Calculated properties

* CaPb (P4/mmm, no. 123): DFT-LDA (remark: doubtful: it includes the strain energy of another functional's geometry) formation energy -0.6 eV per atom [experimental value: formation enthalpy -119.7 kJ/mol]
* ordered LaPd2In0.5Al0.5 (P-3m1, no. 164): HSE06 hybrid DFT (remark: doubtful: it includes the strain energy of another functional's geometry) formation energy -1.0 eV per atom
* Ag2HgSiS3Se (Cm, no. 8): HSE06 hybrid DFT formation energy -0.4 eV per atom
* Ga2Te4S (C2/m, no. 12): DFT-LDA formation energy -0.2 eV per atom
* ordered Mg2In2.5Ga0.5 (P4/mmm, no. 123): DFT (PBEsol) formation energy -0.1 eV per atom
* Sc5GeS5 (C2/m, no. 12): SG4 (remark: doubtful: it includes the strain energy of another functional's geometry) formation energy -1.8 eV per atom
* CsRb3Ir2Cl2Br10 (Pmm2): PET-OMat-S (machine-learned potential) formation energy -1.2 eV per atom
* Ca2ZrO4 (Pbam): DFT-LDA (remark: doubtful: it includes the strain energy of another functional's geometry) formation energy -3.6 eV per atom
* IrRh2Co4Ni (I4/mmm, no. 139): DFT (PBEsol) formation energy 0.1 eV per atom
* Sc3AgAu2Al3 (P31c, no. 159): rMS-RPBEl (remark: doubtful: it includes the strain energy of another functional's geometry) formation energy -0.7 eV per atom
* Sr2Ni3RuGe4 (C222, no. 21): SOGGA formation energy -0.5 eV per atom
* Y3CuAl5 (P-62m, no. 189): DFT (PBEsol) formation energy -0.5 eV per atom